When interstitial H in amorphous In-Ga oxide (In:Ga = 1:2) (charge -1, with H bonded to Ga at 1.65 Å, Ga at 1.87 Å, and 2.40 Å from the nearest O) is calculated with r²SCAN (remark: a learned potential made the glass; this method's wavenumbers just missed their lab check), the top harmonic frequency among the H vibrations is 1563 1/cm and the Q$_B$(H) is -0.45 e.

When a Ga atom (bonded to 5 O at 1.84 to 2.08 Å) in amorphous InGaZnO$_4$ (a-InGaZnO$_4$) (defect-free, quenched sample 6) is calculated with HSE06 on r²SCAN geometries (remark: such values missed their lab check; a learned potential made the glass), the ⁷¹Ga C_Q is 14.4 MHz.

When the gas-phase reaction BiHCl2 → BiCl2 + H is calculated with a collision-limit estimate on PBE0-D3(BJ) (remark: not checked against measurements), the log10 of an upper bound on the high-pressure rate constant in s⁻¹ at 200 °C is -7.4, the log10 of an upper bound on the high-pressure rate constant in s⁻¹ at 300 °C is -3.3 and the log10 of an upper bound on the high-pressure rate constant in s⁻¹ at 400 °C is -0.4.

We ran ωB97M-V/SMD//B3LYP-D4 on the aqueous cleavage of the Si-O bond of Si(CH3)3-OSi(OH)3 (a cluster model of a silylated oxide or low-k film) by HF (3 further explicit waters, etchant at 1 mol/L, associative path) (remark: this method missed its lab check) and found that its free energy of activation ΔG$_{act}$ (25 °C, max. rise from reactants or any prior minimum) is 112.3 kJ/mol, its lg(k/s⁻¹) per bond from Eyring theory at 25 °C and c(etchant) = 1 mol/L is -6.9 and its Eyring log(k$_2$/M⁻¹ s⁻¹) per bond at 25 °C and infinite dilution is -6.9.

We ran ωB97M-V//r²SCAN+rVV10 on tricarbonyl(trimethylenemethane)ruthenium adsorbed on a full inhibitor layer of butylphosphonic acid (bound by BuPO3H2 + OH* → PC4H10O3* + H2O; 4.5 per nm²), less one molecule per cell, on hydroxylated ZrO$_2$($\bar{1}$11) in the monoclinic phase, with 4.5 bridging OH/nm² (1.33 nm² cell) (remark: not checked against measurements; the reference layer relaxed to a lower form) and found that its E$_{ads}$ of the molecule (negative = bound) is -0.66 eV.

We ran scalar-relativistic MP2 on an isolated neutral Al–Ru atom pair (lowest electronic state found, relative to the separate atoms) (remark: not checked against measurements) and found that its energy relative to the separated atoms at R = 0.5 Å is 1092.2 eV, its energy relative to the separated atoms at R = 0.6 Å is 617.6 eV, its energy relative to the separated atoms at R = 0.8 Å is 236.9 eV, its energy relative to the separated atoms at R = 0.9 Å is 150.4 eV, its energy relative to the separated atoms at R = 1 Å is 94.21 eV and its energy relative to the separated atoms at R = 1.1 Å is 58.50 eV.

We ran r²SCAN+rVV10 on the reaction OH* → O* + H* (decomposition of an adsorbed fragment; the group's H moves to a surface N atom that is three or more bonds from its site, and its O atom bonds to a surface Ga atom that is two bonds from its site) at two bonded surface atoms (Ga-OH and N-H) on otherwise clean GaN(10-10) (1.32 nm² cell) and found that its new H-N bond length in the product is 1.02 Å and its new O-Ga bond length in the product is 1.92 Å.

When the aqueous half-reaction [Fe(OH)4]⁻ + H⁺ + e⁻ ⇌ [Fe(OH)3(H2O)]⁻ is calculated with PBE0-D3(BJ)/SMD//B3LYP-D4 with no outer waters (remark: the same calculation in ωB97M-V/SMD missed its lab check; the method's mean absolute error on like measurements is 0.38 V), the standard redox potential (vs. SHE) is -0.09 V.